{"compound": "hexagonal Bi2In6Pd", "space_group": "P-62m", "method": "r2SCAN+rVV10", "absorption of a small sphere in water (400 to 700 nm) [μm²/μm³]": 9.0, "absorption of a small sphere in water (700 to 1350 nm) [μm²/μm³]": 2.3}
{"compound": "orthorhombic Pd5Ti3", "space_group": "Ibam", "method": "r2SCAN meta-GGA", "absorption of a small sphere in water (400 to 700 nm) [μm²/μm³]": 10, "absorption of a small sphere in water (700 to 1350 nm) [μm²/μm³]": 4.7}
{"compound": "Ba2Au6SnSi", "space_group": "R-3m", "method": "r2SCAN meta-GGA", "absorption of a small sphere in water (400 to 700 nm) [μm²/μm³]": 25, "absorption of a small sphere in water (700 to 1350 nm) [μm²/μm³]": 5.9}
{"compound": "hexagonal Al3NiHf3Ge2", "space_group": "P-62m", "method": "r2SCAN meta-GGA", "absorption of a small sphere in water (400 to 700 nm) [μm²/μm³]": 11, "absorption of a small sphere in water (700 to 1350 nm) [μm²/μm³]": 4.3}